Within PBEsol with a finer k-mesh on r2SCAN+rVV10 geometries, a shorted BaTiO<sub>3</sub>-based FeCAP (P4mm phase, (001) orientation) with Pt(001) electrodes (17 cation planes thick, ending in TiO2, fcc Pt strained to fit the film, abrupt single-domain model, with Hf in place of all the outermost cations at its top interface, polarized toward the top interface, reached by spontaneous reversal from the opposite polarity) (remark: the same calculation in HSE06 missed its lab check; a band edge may be pinned at the Fermi level) is found to have an electron barrier (interface that the polarization points away from) of 0.27 eV, an electron barrier (interface that the polarization points toward) of 0.41 eV, a hole barrier (interface that the polarization points away from) of 1.56 eV and a hole barrier (interface that the polarization points toward) of 1.42 eV.
a short-circuited capacitor of tetragonal P4mm KNbO<sub>3</sub>(001) with Rh-terminated RhAl(001) electrodes (16 cation planes thick, ending in NbO2 below and KO above, CsCl-type RhAl strained to fit the film, abrupt single-domain model, polarized toward the top interface, reached by spontaneous reversal from the opposite polarity) was studied in HSE06 band edges on the r2SCAN+rVV10 line-up (remark: this method missed its lab check; the electrode is strained by up to 5.6%; sensitive to the k-mesh; carriers spilled into the film in r2SCAN+rVV10, so barriers and fields reflect a pinned band edge, not the interface), where its electron barrier (interface that the polarization points away from) equals 0.24 eV, its electron barrier (interface that the polarization points toward) equals 0.02 eV, its hole barrier (interface that the polarization points away from) equals 2.67 eV and its hole barrier (interface that the polarization points toward) equals 2.89 eV.
Within PBEsol with a finer k-mesh on r2SCAN+rVV10 geometries, a wurtzite Al<sub>0.67</sub>Sc<sub>0.33</sub>N(0001) film sandwiched between two Mo(110) electrodes under short-circuit boundary conditions (8 cation planes thick, ordered alloy with zigzag chains of the rarer cation, bcc Mo strained to fit the film, abrupt single-domain model, with Ru in place of the metal of the electrode's first plane at its top interface, polarized away from the top interface) (remark: the same calculation in HSE06 missed its lab check; an electrode reconstructed) is found to have an electron barrier (interface that the polarization points away from) of 1.29 eV, an electron barrier (interface that the polarization points toward) of 1.09 eV, a hole barrier (interface that the polarization points away from) of 1.47 eV and a hole barrier (interface that the polarization points toward) of 1.67 eV.
FE Hf<sub>0.5</sub>Zr<sub>0.5</sub>O<sub>2</sub>(111) (Pca2_1) between (111)-oriented platinum plates with no voltage across them (6 cation planes thick, ordered alloy, fcc Pt strained to fit the film, abrupt single-domain model, polarization counted from cubic fluorite, with 1/2 N added for each outermost cation at its top interface, polarized toward the top interface) was studied in HSE06 band edges on the r2SCAN+rVV10 line-up (remark: this method missed its lab check; an electrode reconstructed), where its electron barrier (interface that the polarization points away from) equals 2.82 eV, its electron barrier (interface that the polarization points toward) equals 2.52 eV, its hole barrier (interface that the polarization points away from) equals 2.96 eV and its hole barrier (interface that the polarization points toward) equals 3.26 eV.
a ferroelectric o-phase (Pca21) Hf<sub>0.5</sub>Zr<sub>0.5</sub>O<sub>2</sub> (001) layer between two grounded Mo (110) contacts (8 cation planes thick, ordered alloy, bcc Mo strained to fit the film, single domain, polarization counted from cubic fluorite, with Si in place of all the outermost cations at its top interface, polarized toward the top interface) was studied in PBEsol on r2SCAN+rVV10 geometries (remark: the same calculation in HSE06 missed its lab check; an interface reacted), where its electron barrier (interface that the polarization points toward) equals 0.76 eV.
Within RPBE on r2SCAN+rVV10 geometries, a shorted capacitor of polar (Pca21) Hf0.5Zr0.5O2 (001) on Ti-ended TiN(111) and under Ta(110) (8 cation planes thick, ordered alloy, rock-salt TiN and bcc Ta strained to fit the film, abrupt single-domain model, polarization counted from cubic fluorite, polarized away from the top interface) (remark: the same calculation in HSE06 missed its lab check; the film became distorted at an interface) is found to have an electron barrier (interface that the polarization points away from) of 0.92 eV, an electron barrier (interface that the polarization points toward) of 0.33 eV, a hole barrier (interface that the polarization points away from) of 3.20 eV and a hole barrier (interface that the polarization points toward) of 3.79 eV.
Within PBEsol on r2SCAN+rVV10 geometries, a shorted capacitor of polar (Pca21) Hf0.5Zr0.5O2 (001) between O-ended RuO2(100) electrodes (8 cation planes thick, ordered alloy, rutile RuO2 strained to fit the film, abrupt single-domain model, polarization counted from cubic fluorite, with 1/2 N added for each outermost cation at its top interface, polarized away from the top interface) (remark: the same calculation in HSE06 missed its lab check; sensitive to spin) is found to have an electron barrier (interface that the polarization points away from) of 2.93 eV, an electron barrier (interface that the polarization points toward) of 1.72 eV, a hole barrier (interface that the polarization points away from) of 1.09 eV and a hole barrier (interface that the polarization points toward) of 2.30 eV.
a ferroelectric o-phase (Pca21) HfO<sub>2</sub> (111) layer between two grounded Ru (0001) contacts (6 cation planes thick, hcp Ru strained to fit the film, abrupt single-domain model, polarization counted from cubic fluorite, with 1/2 O removed for each outermost cation at its top interface, polarized away from the top interface) was studied in RPBE on r2SCAN+rVV10 geometries (remark: the same calculation in HSE06 missed its lab check), where its electron barrier (interface that the polarization points away from) equals 1.78 eV, its electron barrier (interface that the polarization points toward) equals 2.15 eV, its hole barrier (interface that the polarization points away from) equals 2.76 eV and its hole barrier (interface that the polarization points toward) equals 2.40 eV.
Within r2SCAN+rVV10, a shorted BaTiO<sub>3</sub>-based FeCAP (P4mm phase, (001) orientation) with Cr(001) electrodes (16 cation planes thick, ending in TiO2 below and BaO above, bcc Cr strained to fit the film, abrupt single-domain model, polarized away from the top interface) (remark: the same calculation in HSE06 missed its lab check; carriers spilled into the film in r2SCAN+rVV10, so barriers and fields reflect a pinned band edge, not the interface; electrons in the film probably pin an interface's barrier) is found to have an electron barrier (interface that the polarization points away from) of -0.44 eV, an electron barrier (interface that the polarization points toward) of 0.01 eV, a hole barrier (interface that the polarization points away from) of 2.67 eV and a hole barrier (interface that the polarization points toward) of 2.23 eV.
a shorted capacitor of tetragonal (P42/nmc) HfO2 (100) between Rh(110) electrodes (8 cation planes thick, clamped to the polar phase's lattice, pseudocubic indices, fourfold axis in the plane along the polar phase's long axis, fcc Rh strained to fit the film, abrupt single-domain model) was studied in PBEsol on r2SCAN+rVV10 geometries (remark: the same calculation in HSE06 missed its lab check), where its electron barrier (mean of both interfaces) equals 1.94 eV and its hole barrier (mean of both interfaces) equals 2.64 eV.
a shorted PbZr<sub>0.5</sub>Ti<sub>0.5</sub>O<sub>3</sub>-based FeCAP (P4mm phase, (001) orientation) with Cr(001) electrodes (17 cation planes thick, ending in PbO, ordered alloy, bcc Cr strained to fit the film, abrupt single-domain model) was studied in LDA on r2SCAN+rVV10 geometries (remark: the same calculation in HSE06 missed its lab check; sensitive to spin; a band edge is near the Fermi level in r2SCAN+rVV10, so carriers may spill into the film; electrons in the film probably pin an interface's barrier), where its electron barrier (interface that the polarization points away from) equals 0.11 eV, its electron barrier (interface that the polarization points toward) equals 0.20 eV, its hole barrier (interface that the polarization points away from) equals 2.23 eV and its hole barrier (interface that the polarization points toward) equals 2.14 eV.
Within RPBE on r2SCAN+rVV10 geometries, a shorted metal-ferroelectric-metal structure of Pca2_1 Hf<sub>0.5</sub>Zr<sub>0.5</sub>O<sub>2</sub>(001) with Ta-terminated TaN(111) as top and bottom electrodes (8 cation planes thick, ordered alloy, rock-salt TaN strained to fit the film, abrupt single-domain model, polarization counted from cubic fluorite, with 1/2 F added for each outermost cation at its top interface, polarized away from the top interface) (remark: the same calculation in HSE06 missed its lab check; an electrode reconstructed) is found to have an electron barrier (interface that the polarization points away from) of 1.18 eV, an electron barrier (interface that the polarization points toward) of 1.61 eV, a hole barrier (interface that the polarization points away from) of 2.99 eV and a hole barrier (interface that the polarization points toward) of 2.55 eV.
Within RPBE on r2SCAN+rVV10 geometries, a wurtzite-type ZnO(0001) layer contacted on both sides by grounded WSi<sub>2</sub>(110) electrodes (8 cation planes thick, tetragonal WSi2 strained to fit the film, abrupt single-domain model) (remark: the same calculation in HSE06 missed its lab check; the electrode is strained by up to 5.8%; carriers spilled into the film in r2SCAN+rVV10, so barriers and fields reflect a pinned band edge, not the interface) is found to have an electron barrier (interface that the polarization points away from) of -0.87 eV, an electron barrier (interface that the polarization points toward) of 0.15 eV, a hole barrier (interface that the polarization points away from) of 1.78 eV and a hole barrier (interface that the polarization points toward) of 0.76 eV.
(0001)-oriented wurtzite Ga<sub>0.67</sub>Sc<sub>0.33</sub>N between short-circuited ruthenium-terminated RuAl(001) electrodes (8 cation planes thick, ordered alloy with zigzag chains of the rarer cation, CsCl-type RuAl strained to fit the film, single domain) was studied in PBEsol on r2SCAN+rVV10 geometries (remark: the same calculation in HSE06 missed its lab check; an interface reacted), where its electron barrier (interface that the polarization points away from) equals 1.47 eV, its electron barrier (interface that the polarization points toward) equals 0.95 eV, its hole barrier (interface that the polarization points away from) equals 1.56 eV and its hole barrier (interface that the polarization points toward) equals 2.08 eV.
Within LDA on r2SCAN+rVV10 geometries, a shorted PbTiO<sub>3</sub>-based FeCAP (P4mm phase, (001) orientation) with Rh(001) electrodes (16 cation planes thick, ending in TiO2 below and PbO above, fcc Rh strained to fit the film, abrupt single-domain model, polarized away from the top interface) (remark: the same calculation in HSE06 missed its lab check; carriers spilled into the film in r2SCAN+rVV10, so barriers and fields reflect a pinned band edge, not the interface) is found to have an electron barrier (interface that the polarization points away from) of 0.72 eV, an electron barrier (interface that the polarization points toward) of -0.39 eV, a hole barrier (interface that the polarization points away from) of 0.85 eV and a hole barrier (interface that the polarization points toward) of 1.96 eV.
Within LDA on r2SCAN+rVV10 geometries, a shorted metal-ferroelectric-metal structure of Pca2_1 Hf<sub>0.5</sub>Zr<sub>0.5</sub>O<sub>2</sub>(001) with Ti-terminated TiN(111) as top and bottom electrodes (8 cation planes thick, ordered alloy, rock-salt TiN strained to fit the film, abrupt single-domain model, polarization counted from cubic fluorite, with Ta in place of the metal of the electrode's first plane at its top interface, polarized toward the top interface) (remark: the same calculation in HSE06 missed its lab check) is found to have an electron barrier (interface that the polarization points away from) of 0.74 eV, an electron barrier (interface that the polarization points toward) of 1.07 eV, a hole barrier (interface that the polarization points away from) of 3.25 eV and a hole barrier (interface that the polarization points toward) of 2.92 eV.